DFT results

| compound | case | method | remark | binding energy (positive if bound) relative to interstitial F 4.5 Å into the β-Ga2O3 (Fermi level at the VBM of β-Ga2O3) [eV] |
|---|---|---|---|---|
| V_O + F near the interface of amorphous Al2O3 on beta-Ga2O3(-201) | β-Ga2O3, 1.1 Å from interface 1 | HSE06 | one site in one model; not checked against measurements | 4.99 |